Computed values

According to ωB97M-V//r2SCAN+rVV10, the etch step (*Si)2(*SiH)SiH + HF(g) + HF(g) → (*Si)2(*SiH)SiF + HF(g) + H2(g) (HF replacing H, with a second HF as the proton's relay) on Si(100)-(2×1):H with one H on each dimer atom (cell area 1.18 nm²) (remark: not checked against measurements) has an E_ads of both molecules together before reaction (negative if bound) of -0.50 eV, a ΔE_rxn (separated reactants → separated products) of -0.94 eV, a final-state energy before desorption, relative to the separated reactants of -1.38 eV and a total desorption energy of both gaseous products of 0.43 eV.
According to r2SCAN+rVV10, the etch step (*O)2SiF2 + HF(g) + NH3(g) → (*O)SiF3 + *OH + NH3(g) (HF breaking the Si-O back bond, with NH3 as the proton's relay) on a-SiO₂ with 4.1 F atoms/nm² (reacting Si: initial d(Si-F) = 1.56, 1.58 Å, d(Si-O) = 1.60, 1.61 Å, 1.61 Å bond broken, 1.45 nm² supercell) (remark: not checked against measurements; a lower adsorbed state, with the proton already passed, may exist; one patch of a glass that a learned potential made; one site of one small amorphous model; the surface is metastable, as it has a lower form) has an energy of co-adsorption of both molecules prior to reaction (exothermic negative) of -1.41 eV.
According to HSE06-D3(BJ)//r2SCAN+rVV10 with a CCSD(T) cluster correction, the etch step (*N)2(*NH)SiF + HF(g) + H2O(g) → (*N)2SiF2···*NH2 + H2O(g) (HF adding across the Si-N back bond (to *NH), with H2O as the proton's relay) on β-Si₃N₄(0001) (F: 6.0 nm⁻², NH: 6.0 nm⁻²) (in-plane cell area of 1.50 nm²) (remark: not checked against measurements) has an energy of co-adsorption of both molecules prior to reaction (exothermic negative) of -0.82 eV, a ΔE (separated reactants → separated products) of 0.34 eV, an adsorbed product complex energy with respect to the isolated reactants of 0.11 eV and an E_des of the gaseous product of 0.23 eV.